Calculated properties

formula	symmetry	system	functional	remark	result
zincblende AsGa	F-43m	nitrogen dopant on an arsenic site (N_As), charge 0, atom: Ga with 1 N at 2.07 Å and 3 As at 2.50 to 2.51 Å, 2.1 Å from the defect	r²SCAN	-	Bader charge of Ga (ground state) 0.87 e; change in the Bader charge of Ga (from the perfect crystal) 0.20 e
GaInO4Zn	P2/m	vacancy–nitrogen defect pair (v_O–N_O), Ga and Zn ordered in rows, charge +1, on the O site with 2 Ga at 1.88 to 2.15 Å and 2 Zn at 1.97 Å, atom: Ga with 3 O at 1.89 Å and 1 N at 1.90 Å, 1.9 Å from the defect	r²SCAN	-	Bader charge of Ga (ground state) 1.76 e; change in the Bader charge of Ga (from the perfect crystal) -0.17 e
pristine GaN(10-10)	-	surface Ga atom (bonded to 4 N, and to Hf of the adsorbate; 1.2 Å below the adsorbate-free surface's top heavy atom) beside the adsorbed product of the step HfCl4 → HfCl3* + Cl*, coverage 1.01 per nm²	r²SCAN on r²SCAN+rVV10 geometries	the product may have lower forms	Bader charge of Ga (ground state) 1.54 e; Bader charge of Ga (with the core hole, counting its charge) 1.84 e
β-Ga2O3	C2/m	F on O's site next to a vacancy of O, charge +1, on the O site with 3 Ga at 1.84 to 1.94 Å	r²SCAN	-	Bader charge of Ga (one atom 3.2 Å from the defect's centre) 1.90 e; Bader charge of O (one atom 3.3 Å from the defect's centre) -1.29 e; Bader charge of Ga (one atom 3.3 Å from the defect's centre) 2.01 e; Bader charge of O (mean over 5 atoms 3.7 Å from the defect's centre) -1.30 e; Bader charge of O (one atom 4.3 Å from the defect's centre) -1.30 e